Simulation summary

Cl transfer from adsorbed CpZrCl3 to adsorbed Al(CH₃)₂Cl, giving CpZrCl2* + Al(CH₃)₂Cl₂*, on Al-terminated D0₂₃ ZrAl₃(110) | rev-vdW-DF2 (remark: further bonds break past the saddle) | Zr-Cl separation at the saddle point for the dissociating bond: 3.62 Å | Cl-Al bond length in the transition state (forming bond): 3.35 Å | magnitude of the TS imaginary frequency with the slab atoms held fixed: 36 cm⁻¹ | Bader charge on the adsorbate in the transition state (net): -2.42 e | ΔE_ZPE‡ for the forward reaction: 0.01 eV